First-principles data

Task: estimate the PET-MAD-S 1.6+D3(BJ) (machine-learned potential) result for Zn₂MgCd₃Se₅Te in Cm, monoclinic.
Answer: bulk modulus 52 GPa

Q: What does MACE-MPA-0 (machine-learned potential) give for Ni₈CoFe in P4/m, tetragonal?
A: The G_H is 100.5 GPa, the Young's modulus (Voigt–Reuss–Hill average) is 259.9 GPa, the Γ-point frequency of the computational cell's topmost phonon branch is 258.5 cm⁻¹, the mixing energy relative to CoNi₄ and FeNi₄ in the I4/m structure is 0.657 meV atom⁻¹, the VRH Poisson's ratio is 0.293 and the aggregate compressional wave velocity V_P is 6.251 km s⁻¹.

Q: What does optPBE-vdW give for the (100) surface of LiNbWO6 in P-421m (9.4 Å film)?
A: The E_vac − E_VBM is 7.88 eV.

Task: estimate the GGA-PBEsol result for the (100) face of Na₂FrSbS₄ in I4̄2m, tetragonal (7.3 Å film).
Answer: electron affinity (EA) 3.65 eV

Task: estimate the PET-OMat-S (machine-learned potential) result for PbCdSn2Se4 in Pmmm.
Answer: volume 27.3 A^3/atom

Task: estimate the GGA-PBEsol result for Co₃MnSe₄ in P4̄3m, cubic.
Answer: DOS near E_F (about ±0.4 eV) 0.880 states/eV per atom, near-E_F spin polarization -4.64 % and highest spin moment of any atom 1.354 Bohr magnetons

Task: estimate the r²SCAN result for Pt substituting for Zn in Zn2PN3 in Cmc21 (1 in 12).
Answer: substitutional energy 4.26 eV

Task: estimate the r²SCAN result for Ga₆As₅N in P31m, trigonal.
Answer: calculated density 5.470 g cm⁻³, mean distance to the closest neighbouring atom 2.244 Å, unit-cell parameter a 6.680 Å, unit-cell edge length c 6.339 Å, average distance from N to its 4 nearest neighbors 2.013 Å and average distance from As to its 4 nearest neighbors 2.451 Å

Q: What does HSE give for the (100) face of Cu₂MgSiSe₄ in I4̄2m, tetragonal (8.5 Å film) (remark: doubtful: the cells may differ in a second way, such as a distortion that only some of them made, so their differences needn't come from the stated change)?
A: The electron affinity (EA) is 4.39 eV.

Task: estimate the r²SCAN result for Ag on the Si site (Ag_{Si}) in hexagonal CrSi₂ (1 in 18).
Answer: unit-cell parameter a 4.427 Å, unit-cell edge length c 6.299 Å, mean dopant-site bond length (CN = 10) 2.571 Å and per-atom volume change ΔV/V_0 2.545 %

Task: estimate the r²SCAN result for Ge on the In site (Ge_{In}) (site 1 of 2) in In₂MgSe₄ in I4̄, tetragonal (1 in 10).
Answer: unit-cell parameter a 5.877 Å, unit-cell edge length c 11.66 Å, mean dopant-site bond length (CN = 4) 2.546 Å and per-atom volume change ΔV/V_0 -0.364 %

Q: What does r²SCAN give for the (100) surface of PuSbTe in P4/nmm (10.7 Å film)?
A: The DOS near E_F (about ±0.2 eV) is 0.751 states/eV per atom, the near-E_F spin polarization is 60.63 % and the highest spin moment of any atom is 4.943 Bohr magnetons.

Task: estimate the GGA-PBEsol result for ZnAuPdSc in F4̄3m, cubic.
Answer: volume 16.2 A^3/atom

Task: estimate the HSEsol result for the (112̄0) face of CuCoRu₂ in P6̄m2, hexagonal (7.8 Å film).
Answer: DOS near E_F (about ±0.2 eV) 0.475 states/eV per atom, near-E_F spin polarization -23.07 % and highest spin moment of any atom 2.266 Bohr magnetons

Task: estimate the rMS-RPBEl result for Au₂Ag₂GeSb₃ in P4/mmm, tetragonal (remark: doubtful: it includes the strain energy of another functional's geometry).
Answer: mixing energy relative to Au₄GeSb₃ and Ag₄GeSb₃ in the Pm3̄m structure 5.497 meV atom⁻¹

Task: estimate the mBEEF result for the (101̄1) face of Al₆PtLa₂Si₄ in R3̄m, rhombohedral (7.2 Å film).
Answer: theoretical VBM–CBM gap 0.00 eV